Computed values

We ran RPBE//r²SCAN+rVV10 on the etch step (*Si)SiCl3 + Br(g) → *Si• + SiBrCl3(g) (Br• breaking the last Si-Si back bond; once the site has reacted with 2 Cl2) on Si(100)-(2×1), with one Cl on each dimer atom (1.18 nm² cell) (remark: r2SCAN+rVV10 missed its lab check on barriers; a lower path may exist; includes the strain of a crowded layer; semilocal DFT tends to lower or remove radicals' barriers) and found that its barrier height measured from the adsorbed state is 0.62 eV.
We ran HSE06 hybrid DFT on Ag_Si in β-silicon nitride [P63/m, #176] (charge +1, spin 2, about Cs symmetry, nucleus: N with 2 Si at 1.76 Å and 1 Ag at 2.03 Å, with the most spin) (remark: the ground state is unsure) and found that its ¹⁴N principal hyperfine coupling constant (smallest in magnitude) is 2.76 MHz, its ¹⁴N principal hyperfine coupling constant (middle by magnitude) is 12.8 MHz, its ¹⁴N HFC tensor principal value of greatest magnitude is 29.1 MHz and its core-polarization contribution to the ¹⁴N isotropic hyperfine coupling constant is -12.0 MHz.
When the reaction NH3 → NH2* + H* (dissociative adsorption) on adsorbate-free Cu(110) (1.08 nm² cell) is calculated with r²SCAN+rVV10, the Bader charge of reacting N (TS) is -1.07 e and the Bader charge of reacting H (TS) is 0.02 e.
When Cd_Pb in B1 lead selenide (with the pure elements as reservoirs) is calculated with r²SCAN+rVV10 with HSE06 band edges (remark: not checked against measurements), the defect formation energy E^f for a mid-gap Fermi level is 0.18 eV and the preferred defect charge q with the electron chemical potential at mid-gap is 0.00 e.
When Sb on Zr's site in monoclinic ZrO2 [P21/c] (net spin 1 μB at charge 0 and 0 μB at charge -1) is calculated with HSE06 hybrid DFT (remark: one charge is never the lowest (negative U); such values missed their lab check), the E_rel (q = 0, from the q = -1 geometry) is 1.11 eV, the Huang-Rhys parameter for charge state 0, from the relaxed geometry of charge state -1 is 23, the effective phonon frequency ħΩ for charge state 0 in the 0/-1 configuration coordinate diagram is 41 meV, the E_rel (q = -1, from the q = 0 geometry) is 1.18 eV, the Huang-Rhys parameter for charge state -1, from the relaxed geometry of charge state 0 is 26 and the effective phonon frequency ħΩ for charge state -1 in the 0/-1 configuration coordinate diagram is 39 meV.
When a single sheet of InTe in the GaSe structure type on a polar single sheet of Ga2Se3 in the α-In2Se3 structure type (√3×√3 on 2×2 cells, rotated by 30°, the polar layer strained to fit, as the polar layer's dipole switches from away from GaSe-type InTe to toward it) is calculated with optB86b-vdW (remark: not checked against measurements; sensitive to the choice of valence shells), the ΔE is 0.95 meV/Å².
When bulk AlAs (F-43m) in which Si substitutes for 6.25% of the As (N_Si = 1.4×10²¹ cm⁻³) (periodic array of neutral dopants, at the undoped r2SCAN lattice, no spin-orbit coupling) is calculated with TASK on r²SCAN geometries (remark: the same calculation in HSE06 missed its lab check), the hole optical mass from rigid-band filling of the pure host to the same carrier concentration is 0.575 m_e and the bare plasma energy for the same number of holes in the rigid bands of the undoped host is 1.81 eV.
We ran r²SCAN+rVV10 on Ruddlesden-Popper Sr4Ti3O10 with 2 Pb for Sr in 2 formula units (lowest arrangement found, stress-free, space group P-1) (remark: not checked against measurements) and found that its effective number of neighbours coordinating strontium is 10.5, its largest Sr displacement magnitude u_max from ideal positions is 0.06 angstrom, its ⟨Ti–X⟩ bond length is 1.951 angstrom, its d_min of Ti bonds is 1.851 angstrom, its effective number of neighbours coordinating titanium is 5.9 and its largest Ti displacement magnitude u_max from ideal positions is 0.03 angstrom.
We ran r2SCAN meta-GGA on InAlP2 (P-4m2) at a substitutional C doping level of 1.4×10²¹/cm³ (12.5% of Al positions) (ordered alloy, periodic array of neutral dopants, at the undoped r2SCAN lattice, site symmetry m, no spin-orbit coupling) (remark: not checked against measurements; another form is close in energy, and other methods may prefer it; the valence band edge is ill-defined) and found that its computed average energy above E_V of the second-lowest majority-spin defect band in the gap is 1.76 eV, its computed lower edge of the second-lowest majority-spin in-gap impurity band relative to the valence band maximum is 1.36 eV, its computed E_max of the second-lowest majority-spin gap-state band above the VB edge is 1.98 eV, its occupation of the second majority-spin in-gap impurity band counted up from the lowest is 0.0 %, its percentage of the second-lowest majority-spin gap impurity band residing on the C atom is 13 % and its projected weight on the carbon dopant's neighbours of the second-lowest majority-spin impurity band in the band gap is 29 %.
When an O atom (bonded to 1 Ga and 3 Zn; 3.73 Å from the defect) at interstitial H (charge -1; as a hydroxyl; nearest metals Zn at 2.6 Å, Zn at 2.7 Å, Zn at 2.9 Å, Ga at 3.0 Å and In at 3.2 Å) in a-In–Ga–Zn–O with cation ratio In:Ga:Zn = 1:3:6 is calculated with r2SCAN meta-GGA (remark: such values missed their lab check; a learned potential made the glass; it may ionize in a larger cell; metals trap two of the electrons, and in HSE06 such forms are almost never as stable as charge +1), the C_Q (e²qQ/h) of ¹⁷O is 3.14 MHz and the quadrupolar asymmetry parameter η_Q is 0.25.
We ran RPBE on diffusion of the pair of substitutional Sn and a vacancy on Ni sites along the (011) twin boundary in MnP-type NiSi (remark: not checked against measurements; the defect's lowest form includes an antisite, and might come apart; a path might leave an antisite behind) and found that its activation energy for migration along [100] is 1.56 eV, its activation energy for migration along [01-1] is 2.23 eV, its excess migration barrier over bulk for the easiest direction is -0.64 eV and its migration barrier in the easiest direction minus the bulk's, plus the segregation energy is -1.31 eV.
When the elementary step Ir(cyclo[CCHCHCHCH])(CO)2(ads) → Ir(CO)2(ads) + cyclo[CCHCHCHCH](ads) on the Ir(100) surface is calculated with harmonic transition-state theory on r²SCAN+rVV10//rev-vdW-DF2 (remark: the same calculation in rev-vdW-DF2 missed its lab check on barriers; an adsorbate's ring lies on the surface, and has nearly left its metal), the 200 °C forward rate constant, log10(k/s⁻¹) is 4.8, the 300 °C forward rate constant, log10(k/s⁻¹) is 6.3 and the 400 °C forward rate constant, log10(k/s⁻¹) is 7.3.